Calculated properties

compound; space group; method; density [g/cm³]; energy above competing phases [meV/atom]; cohesive energy [eV/atom]; states at Fermi level [per eV per atom]
Nb₄Sn₂CH; P3̄m1; r²SCAN; 8.29; 76; 5.58; 0.39